First-principles data

fcc elemental rhodium, Ni<sub>Rh</sub> center
functional: DFT (PBEsol)
remark: this method missed its lab check
relaxation volume: -2.5 Å³
slope of the formation energy with tensile biaxial strain in the (111) plane: 69 meV/%
slope of the formation energy with tensile strain under uniaxial stress along [100]: 18 meV/%